{"compound": "orthorhombic CrMnZn", "space_group": "Imm2", "method": "r²SCAN", "remark": "metallic, and in good metals electrons carry most of the heat", "bulk over shear modulus": 1.53, "longitudinal sound speed [km/s]": 5.10, "transverse sound speed [km/s]": 3.02, "mean sound speed [km/s]": 3.34, "Debye temperature [K]": 410, "minimum lattice thermal conductivity [W/(m K)]": 1.1}